Computed values

formula & case & method & remark & result \\
\hline
amorphous In-Zn oxide (In:Zn = 5:1) & O atom (neighbours In at 2.12 Å (which has 4 O), In at 2.14 Å (5 O), In at 2.29 Å (6 O), In at 2.36 Å (6 O); 2.42 Å from the defect) at an O vacancy holding two H (charge 0; as two H on metals; the missing O was bonded to 3 In; nearest metals In at 2.0 Å, In at 2.1 Å, In at 2.3 Å, In at 2.8 Å and In at 3.3 Å) & r2SCAN & such values missed their lab check; a learned potential made the glass & C_Q (e²qQ/h) of ¹⁷O 1.98 MHz; η_Q 0.60 \\
m-HfO2 (011) slab in vacuum (P21/c, 8 cation layers) & with 1 × (O added as a peroxide) on each face per 37 Å² cell & HSE06 on r2SCAN+rVV10 geometries & not checked against measurements; the k-mesh can miss a band edge & IP (average of both sides) 8.02 eV; E_vac − E_CBM averaged over both faces 2.63 eV; calculated band gap (counting any surface states) 5.39 eV \\
gas-phase reaction Al(N(CH3)2)2(iPr-amd) → Al(CH3CH(CH2)NC(CH3)NCH(CH3)CH3)(N(CH3)2) + HN(CH3)2 & iPr-amd: N,N'-diisopropylacetamidinate & rev-vdW-DF2//PBE0-D3(BJ) & the same calculation in ωB97M-V missed its lab check on main-group barriers; the saddle lies below the separated products & enthalpy barrier at 298 K for one step 196.0 kJ mol⁻¹ \\
reaction Zn(C2H5)* + H* → Zn* + C2H6* on Ru(0001) precovered with 11.8 O per nm² & 1.02 nm² cell & harmonic transition-state theory on RPBE//rev-vdW-DF2 & the barrier may be too low, as DFT didn't follow the whole path; DFT didn't follow the whole path & log10 of the forward rate constant in s⁻¹ at 200 °C, per site at unit coverages -3.8; log10 of the forward rate constant in s⁻¹ at 300 °C, per site at unit coverages -0.9; log10 of the forward rate constant in s⁻¹ at 400 °C, per site at unit coverages 1.1; log10 of the backward rate constant in site⁻¹ s⁻¹ at 300 °C and unit coverages -0.1 \\